DFT results

Calculations on an In atom (bonded to 6 O; 3.82 Å from the defect) at interstitial H (charge -1; as H on metal; nearest metals In at 1.9 Å, In at 2.0 Å, Ga at 2.8 Å, Ga at 3.0 Å and In at 3.5 Å) in amorphous 3:2:1 indium-gallium-zinc oxide with HSE06 on r²SCAN geometries (remark: such values missed their lab check, which had only other elements; a learned potential made the glass; the structure isn't a minimum in HSE06; usually not the lowest form at this charge) yield a quadrupole coupling C_Q of ¹¹⁵In of -177 MHz.
With ωB97M-V//ωB97X-D3(BJ), we obtain for the gas-phase DEA pathway from Sc(OH)$_3$ to the fragment anion OH⁻ and its neutral counterpart Sc(OH)$_2$ (remark: not checked against measurements) a thermochemical threshold energy at 0 K of 3.72 eV.
Calculations on the gas-phase dissociative electron attachment e⁻ + SnMe(OMe)2 → Sn(OMe)2 + CH3⁻ with r²SCAN-D4//ωB97X-D3(BJ) (remark: not checked against measurements) yield a thermochemical threshold energy at 0 K of 0.87 eV.
With DFT (r2SCAN), we obtain for a Ga atom (bonded to 4 O; 2.67 Å from the defect) at an O vacancy (charge 0; the missing O was bonded to 2 Ga and 1 Zn; nearest metals Zn at 1.6 Å, Ga at 1.6 Å, Ga at 2.7 Å, Zn at 3.7 Å and Ga at 3.7 Å) in amorphous Ga-Zn oxide (Ga:Zn = 1:1) (remark: not checked against measurements; a learned potential made the glass; with the core hole its sign may differ) an initial-state Ga 1s binding-energy shift (relative to its element's mean in the defect-free film) of 0.66 eV and an initial-state Ga 1s binding-energy shift (relative to the same atom without the defect) of 0.34 eV.
With DFT (LDA), we obtain for the layered hexagonal polymorph of Al$_{0.67}$Sc$_{0.33}$N (kept unbuckled) with beryllium on 12.5% of the metal sites and 4.17% of the nitrogen sites vacant for charge balance (cell and ions relaxed to zero stress, single Al$_{26}$Sc$_{16}$Be$_6$N$_{46}$ SQS cell) (remark: not checked against measurements) a lattice constant a of 3.384 Å and a lattice constant c of 4.237 Å.
With r²SCAN+rVV10, we obtain for MoO2Cl2 adsorbed on a full inhibitor layer of (dimethylamino)trimethylsilane (bound by SiMe3(NMe2) + H* → SiC3H9* + C2H7N; 2.5 per nm²) on α-cristobalite SiO2(101) with 4.9 single silanols per nm² (1.63 nm² cell) (remark: not checked against measurements) a molecular adsorption energy (negative if bound) of -0.41 eV.
Calculations on Ir1 Zr1 in Cmcm, No. 63 (r2SCAN cell and atomic positions, with b > c > a) with DFT (r2SCAN) yield a product ρλ of resistivity and mean free path (constant mean free path, along a) of 9.62 ×10⁻¹⁶ Ω m², a product ρλ of resistivity and mean free path (constant mean free path, along b) of 47.2 ×10⁻¹⁶ Ω m², a product ρλ of resistivity and mean free path (constant mean free path, along c) of 20.6 ×10⁻¹⁶ Ω m² and a product ρλ of resistivity and mean free path (constant mean free path, from the conductivity's mean over directions) of 17.3 ×10⁻¹⁶ Ω m².
Calculations on the reaction Ru(tmm)(CO)3 → Ru(tmm)(CO)2* + CO (Ru(tmm)(CO)3 = tricarbonyl(trimethylenemethane)ruthenium) at a full inhibitor layer of CF3COOH (bound by CF3COOH + NH2* → C2O2F3* + NH3; 3.4 per nm²) on amorphous Si3N4 with 4.3 NH2 and 4.3 NH per nm² (1.16 nm² cell, gas at 10 Pa) with transition-state theory on optB88-vdW//r²SCAN+rVV10 (remark: not checked against measurements; its edge-sharing tetrahedra may be unusually reactive; one patch of a glass that a learned potential made; the slab has a lower form; with estimated vibrations) yield a log10 of the rate constant of the reaction from the adsorbed state in s⁻¹ (250 °C) of -7.5.
With PBE0-D3(BJ)/SMD//B3LYP-D4, we obtain for the hydrolytic cleavage of the Si–Cl bond in SiCl(OH)$_2$-Cl in liquid water (extra explicit H2O: 3, medium: pure water, mechanism: associative) (remark: this method missed its lab check) a Gibbs energy of the reactant complex relative to the separated reactants (25 °C) of 0.6 kJ/mol, a Gibbs energy of the first transition state relative to the separated reactants (Si-O forms, 25 °C) of 40.1 kJ/mol, a Gibbs energy of the intermediate relative to the separated reactants (adduct, 25 °C) of 19.0 kJ/mol and a Gibbs energy of the product complex relative to the separated reactants (25 °C) of -32.7 kJ/mol.
Calculations on the H-transfer step from adsorbed CH$_3$CH$_2$CH$_2$ to the Co(0001) surface, CH$_3$CH$_2$CH$_2$* → CH$_3$CHCH$_2$* + H* with optB88-vdW//rev-vdW-DF2 (remark: the same calculation in rev-vdW-DF2 missed its lab check) yield an activation barrier from the adsorbed reactant of 0.20 eV.
Calculations on the pre-reactive complex in the gas-phase reaction of HfCl$_4$ with HOSiH$_2$OSiH$_2$OH to give Hf(OSiH$_2$OSiH$_2$OH)Cl$_3$ and HCl (singlet; path: direct proton transfer from the second OH; second reactant: a molecular model of a pair of neighbouring silanols; surface modeled: silica) with PBE0-D3(BJ)//ωB97X-D3(BJ) (remark: not checked against measurements) yield an enthalpy at 298 K relative to the separated reactants of -114.5 kJ/mol.
Calculations on Mo(CH2CHCH2)2 adsorbed on Mo(110) with r²SCAN+rVV10//rev-vdW-DF2 (remark: the same calculation in rev-vdW-DF2 missed its lab check) yield a formation energy (against Mo(s), CH4(g) and H2(g)) of 3.42 eV.
Calculations on one K atom on a free-standing octahedral (1T) HfS$_2$ monolayer missing one S atom from its upper face with HSE06+rVV10 on r²SCAN+rVV10 geometries (remark: the same calculation in r2SCAN+rVV10 missed its lab check) yield an energy relative to the free atom (at the transition state for passing through) of 2.04 eV and an energy relative to an adatom on the pristine sheet (at the transition state for passing through) of 4.70 eV.
Calculations on the aqueous-phase reaction between HF and Si(OH)$_2$(NH$_2$)$_2$ forming NH$_3$ and SiF(OH)$_2$(NH$_2$) (non-ionized species at 1 mol·L⁻¹ in pure water, solvent not modeled explicitly) with r²SCAN-D4/SMD//B3LYP-D4 (remark: checked against only a few measurements; the continuum hydrates HF too weakly) yield a Gibbs energy of reaction at 25 °C of -90.5 kJ/mol.
Calculations on the Zr vacancy on Si-terminated C49 ZrSi2(130) (non-reconstructed surface, lowest-γ termination) with r²SCAN + transition-state theory with r²SCAN vibrations (remark: this method missed its lab check on pure metals' adatoms; its lowest form is Si vacancy plus Zr vacancy plus Si adatom; a lower path may exist; a lower form of the defect may exist; this ideal face wouldn't be stable in equilibrium) yield a log10 of the defect's own diffusion coefficient in cm²/s at 300 °C (along [001]) of -24.6, a log10 of the surface mass-transport diffusivity δD in cm³/s at 100 °C (along [001], stoichiometric crystal) of -49.3, a log10 of the surface mass-transport diffusivity δD in cm³/s at 300 °C (along [001], stoichiometric crystal) of -35.4 and a log10 of the surface mass-transport diffusivity δD in cm³/s at 400 °C (along [001], stoichiometric crystal) of -31.5.
With r²SCAN+rVV10, we obtain for the reaction [CH3O3S]* + HfCl4 → Cl* + [CH3O3S]HfCl3* at a full inhibitor layer of methanesulfonic acid (bound by MeSO3H + OH* → CH3SO3* + H2O; 4.2 per nm²), less one molecule per cell, on amorphous HfO$_2$ film surface with an areal OH density of 6.7/nm² (slab cell with a surface area of 1.19 nm²) (remark: not checked against measurements; one patch of a glass that a learned potential made; other bonds change too; the reference layer relaxed to a lower form) a transition-state energy (relative to the separated reactants) of -0.42 eV, an activation barrier (from the adsorbed state) of 0.83 eV and a reaction energy (from the separated reactants to the adsorbed products) of -0.86 eV.
Calculations on 3L WSe$_2$ (AbA/BcB/AbA) (registry given bottom first, anions in caps, symmetric dual-gate FET doping, electronic T = 300 K, frozen ions, top-minus-bottom vacuum offset with both sides extrapolated to the slab center (halfway between the outermost atoms)) with rev-vdW-DF2 (remark: the same calculation in r2SCAN+rVV10 missed its lab check) yield an electrostatic potential step with 3×10¹³ electrons per cm² of 0.0 mV.
With LAK on r²SCAN geometries, we obtain for an O atom (bonded to 3 In and 1 Zn; 2.82 Å from the defect) at an O vacancy holding two H (charge 0; as two H on metals; the missing O was bonded to 2 In, 1 Ga and 1 Zn; nearest metals Ga at 2.0 Å, In at 2.4 Å, Zn at 2.4 Å, In at 2.5 Å and In at 3.2 Å) in amorphous 4:1:1 indium-gallium-zinc oxide (remark: such values missed their lab check; a learned potential made the glass) a quadrupole coupling C_Q of ¹⁷O of 2.02 MHz.
With DD-PBE0 on HSE06 geometries, we obtain for a defect pair of an Al substitutional and a S substitutional in silicon (charge 0, spin 1/2, about Cs symmetry, nucleus: Al with 3 Si at 2.41 to 2.42 Å and 1 S at 2.43 Å, part of the defect, 4.07 Å from the atom with the most spin) a quadrupole coupling eQVzz/h of ²⁷Al of 17.9 MHz and a net spin on the atom (in its Voronoi cell) of 0.016 electrons.
With hybrid DFT (HSE06), we obtain for oxygen atom at a regular site near the amorphous HfO$_2$/amorphous InGaZnO$_4$ interface (1.8 Å into the amorphous HfO2 from interface 2, total charge +1, reaction: O-H → H on another O, sought towards the channel's middle) (remark: one path at one site in one model; the products have a lower arrangement; not checked against measurements) a reverse barrier of 0.13 eV and a reaction energy (final less initial state) of 0.72 eV.
Calculations on single Ti atom on free-standing graphene with a six-atom vacancy (one ring removed) whose 6 edge atoms are substituted by N with r²SCAN+rVV10 (remark: not checked against measurements; the atom falls into the opening, which then holds it; leaving the opening costs more) yield a barrier to pass through the sheet from where it lands of 0.00 eV.
With scalar-relativistic r²SCAN, we obtain for the oxygen–barium neutral-atom pair in isolation (lowest electronic state found, unrestricted calculation) a net number of unpaired spins (0.2 Å apart) of 2, a net number of unpaired spins (0.3 Å apart) of 2, a net number of unpaired spins (0.35 Å apart) of 2, a net number of unpaired spins (0.4 Å apart) of 2, a net number of unpaired spins (0.5 Å apart) of 2 and a net number of unpaired spins (0.6 Å apart) of 0.00.
Calculations on gaseous AlHEt2 (name: diethylhydridoaluminium) with B2GP-PLYP-D3(BJ)//ωB97X-D3(BJ) (remark: not checked against measurements; the ion is at best metastable) yield an adiabatic electron affinity of 0.06 eV and an anion vertical detachment energy of 0.75 eV.
Calculations on dissociative electron attachment to gas-phase (CF$_3$)$_2$CO yielding F⁻ and CF$_3$C(O)CF$_2$ (parent molecule: hexafluoroacetone) with r²SCAN-D4//ωB97X-D3(BJ) (remark: not checked against measurements) yield a thermochemical threshold energy at 0 K of 1.21 eV.
With r²SCAN+rVV10, we obtain for cerium-doped Hf$_{0.5}$Zr$_{0.5}$O$_2$, antipolar orthorhombic phase (Pbca), dopant concentration 6.25% of cation sites (epitaxially strained to the (111) plane of the polar phase at -2% biaxial strain, in its own lowest-energy orientation, single Hf$_{15}$Zr$_{15}$Ce$_2$O$_{64}$ SQS) an effective coordination number of O of 3.4 and a mean bond length of O of 2.134 Å.
Calculations on a free-standing (-111) film of 6 cation layers cut from monoclinic (P21/c) Hf0.5Zr0.5O2 (Hf and Zr in alternate planes, bare, doped with 1 Si for Hf per 44 Å² cell, dopants in the second cation layer) with r²SCAN on r²SCAN+rVV10 geometries (remark: the same calculation in r2SCAN+rVV10 missed its lab check) yield a segregation energy from the film's middle (negative if favorable) of -0.019 eV per Si.
With ωB97M-V//ωB97X-D3(BJ), we obtain for the gas-phase fragmentation [NbH$_5$]⁺ (rearranged structure) → H⁺ + NbH$_4$ (remark: not checked against measurements) a dissociation energy at 0 K of 8.06 eV.
With rev-vdW-DF2, we obtain for the reaction Ru(C2H5)Cp(CO)2(g) → Ru(s) + 11/2 C(s) + CO2(g) + 5/2 CH4(g) (remark: this method missed its lab check, putting depositions too far uphill) an electronic reaction energy of -3.80 eV, a reaction free energy with each gas at 1 bar (200 °C) of -5.16 eV, a reaction free energy with each gas at 1 bar (300 °C) of -5.42 eV and a reaction free energy with each gas at 1 bar (400 °C) of -5.66 eV.
Calculations on randomly placed P atoms on Cu sites in Cu in Fm-3m (12.0 per 100 lattice sites, atoms at rest, averaged over directions) with r²SCAN + Kubo-Greenwood on PBEsol geometries (remark: not checked against measurements) yield a residual resistivity of 67.2 μΩ cm and a residual resistivity per defect concentration of 5.6 μΩ cm per % of sites.
With optB86b-vdW, we obtain for a WS$_2$ monolayer on a polar single-layer CuBiP$_2$S$_6$ substrate (2×2 on 1×1, polar layer lattice-matched by strain and polarized toward WS$_2$, contact on its copper side) (remark: not checked against measurements) a calculated band gap of 1.73 eV.
With DFT (r2SCAN), we obtain for an In atom (bonded to 6 O; 3.59 Å from the defect) at an O vacancy (charge +2; the missing O was bonded to 1 In and 2 Zn; nearest metals Zn at 2.2 Å, Zn at 2.3 Å, In at 2.4 Å, Zn at 3.1 Å and In at 3.1 Å) in amorphous In-Ga-Zn oxide (In:Ga:Zn = 2:1:3) (remark: such values missed their lab check, which had only other elements; a learned potential made the glass) a quadrupole coupling C_Q of ¹¹⁵In of 198 MHz and a field-gradient asymmetry η of 0.88.
With DFT (r2SCAN), we obtain for the 18 Zn atoms in amorphous 1:2:1 indium-gallium-zinc oxide (quenched structure 1, no defects) (remark: such values missed their lab check; a learned potential made the glass) a mean size of the quadrupole coupling C_Q of ⁶⁷Zn (over all) of 25.1 MHz, a mean size of the quadrupole coupling C_Q of ⁶⁷Zn (over the 12 bonded to 4 O) of 25.9 MHz and a mean size of the quadrupole coupling C_Q of ⁶⁷Zn (over the 6 bonded to 5 O) of 23.5 MHz.